First-principles data

Formula, System, Functional, Remark, E_mix (reference: Ge₄SSe₃ and Ge₄STe₃ sheets of the same type) [meV per atom]
Ge₈S₂Te₅Se, freestanding sheet, LDA, doubtful: it includes the strain energy of another functional's geometry, 8.444